Simulation summary

Task: estimate the r²SCAN+U result for Cr2Cu5O10 (P-1).
Answer: formation energy -1.16 eV/atom

Task: estimate the r²SCAN+rVV10 result for SbSc5Te4 (I4/m).
Answer: volume 25.2 Å³/atom

Q: What does r²SCAN, from the elastic constants give for schiavinatoite (BNbO4)?
A: The longitudinal sound speed of a polycrystal is 9.68 km/s, the shear sound speed of a polycrystal is 5.49 km/s and the Debye temperature from the elastic constants is 868 K.

Q: What does PBEsol give for Al2Cu3Pd4 (I4/mmm)?
A: The density is 9.38 g/cm³, the energy above competing phases is 39 meV/atom and the states at Fermi level is 0.31 per eV per atom.

Task: estimate the r²SCAN's bands fitted to HSE06's (with spin-orbit coupling) result for thorium oxide telluride (P4/nmm) (temperature: 600, bands: hse06, doping: 20).
Answer: band gap of the bands used, in HSE06 with spin-orbit coupling, negative for an overlap 0.15 eV

Task: estimate the HSE06 result for TbAgOSe (P4/nmm) (remark: 4f levels left out).
Answer: calculated band gap 1.98 eV

Q: What does r2SCAN give for ILa2N (P63/mmc)?
A: The volume is 25.5 Å³/atom.

Q: What does PBEsol give for MgN5Ti4 (Immm)?
A: The phonon-limited resistivity at 300 K along the best direction is 21.23 μΩ cm, the ratio of the highest to the lowest resistivity by direction is 2.19, the phonon-limited resistivity at 77 K by Ziman's formula is 1.81 μΩ cm, the rise of the phonon-limited resistivity with temperature at 300 K is 0.451 % per K, the Drude lifetime of the electrons at 300 K is 6.8 fs and the plasma energy in PBEsol is 5.14 eV.

Task: estimate the r²SCAN+rVV10 result for Bi3TeY4 (I4/mmm).
Answer: magnetic moment 0.00 μB/atom

Task: estimate the Meep, on r²SCAN+U with the gap of HSE06 result for FeTiO3 (P-1).
Answer: wire-grid extinction ratio at 248 nm 18.1 dB and wire-grid transmittance at 248 nm 56 %

Task: estimate the r2SCAN result for Cu2Ge2LiY (P-3m1).
Answer: density 6.27 g/cm³, energy above competing phases 23 meV/atom, cohesive energy 4.06 eV/atom and states at Fermi level 0.36 per eV per atom

Q: What does vdW-DF3-opt2 give for GeSTl (R-3m)?
A: The magnetic moment is 0.00 μB/atom.

Task: estimate the r2SCAN result for CuGa3Li4 (R3m).
Answer: formation energy -0.33 eV/atom

Q: What does rev-vdW-DF2 give for GeTe2 (P21/c)?
A: The volume is 31.7 Å³/atom.

Task: estimate the r²SCAN+rVV10 result for silicon monoselenide (Pnma).
Answer: shear modulus 21 GPa and Young's modulus 50 GPa

Q: What does r²SCAN, with independent particles give for Ti4TaC4 (C2/m)?
A: The film's extinction coefficient k at 365 nm is 2.24 and the film's refractive index n at 365 nm is 2.98.